When SiF4 adsorbed on the Ru(0001) surface is calculated with optB88-vdW//rev-vdW-DF2 (remark: the same calculation in rev-vdW-DF2 missed its lab check on binding energies), the ΔG of adsorption at 200 °C and a pressure of 10 Pa, harmonic adsorbate model is 0.77 eV, the ΔG of adsorption at 300 °C and a pressure of 10 Pa, harmonic adsorbate model is 0.98 eV and the ΔG of adsorption at 400 °C and a pressure of 10 Pa, harmonic adsorbate model is 1.19 eV.
When CH3 adsorbed on Si-terminated C54-TiSi2(111) is calculated with RPBE//rev-vdW-DF2 (remark: the same calculation in rev-vdW-DF2 missed its lab check on binding energies), the ΔG of adsorption at 200 °C and a pressure of 10 Pa, harmonic adsorbate model is -0.46 eV, the ΔG of adsorption at 300 °C and a pressure of 10 Pa, harmonic adsorbate model is -0.22 eV and the ΔG of adsorption at 400 °C and a pressure of 10 Pa, harmonic adsorbate model is 0.02 eV.